Computed values

- InGa2N2As (Imm2): PET-OMat-S (machine-learned potential) G_Hill 47.79 GPa, Hill-averaged Young's modulus 123.7 GPa, Poisson's ratio (Hill) 0.294, Vickers hardness H_V from an empirical formula 7.216 GPa, isotropic aggregate V_P 5.241 km/s, shear sound speed (polycrystalline) 2.829 km/s
- In6NP5 (P3m1), As substituting for N, 1 in 4: r²SCAN substitutional energy -2.05 eV
- HfNbAg (P4/nmm), (001) face, t_film = 9.6 Å: GGA-PBEsol WF 3.99 eV
- Cd5ZnSe5Te (Pmm2), Au(Cd) (site 5 of 5), on 1 of 10 sublattice sites: BEEF-vdW (remark: doubtful) total spin magnetic moment of the cell 0.406 Bohr magnetons, maximum atom-resolved spin moment 0.097 Bohr magnetons
- Sr3NiPtO6 (R-3c), Pt(i)^{×}, 44 atoms/cell: GGA-PBEsol total spin magnetic moment of the cell 8 Bohr magnetons, maximum atom-resolved spin moment 1.493 Bohr magnetons
- Ta4GaC3 (P6_3/mmc): r²SCAN+SOC D(E) averaged from about 0.4 eV below to about 0.4 eV above E_F 0.289 states/eV per atom
- Hf3GaN2 (P6_3/mmc): PBEsol+SOC D(E) averaged from about 0.4 eV below to about 0.4 eV above E_F 0.377 states/eV per atom
- Sc4N2Se3 (C2/m): r²SCAN CBM effective mass 0.78 mₑ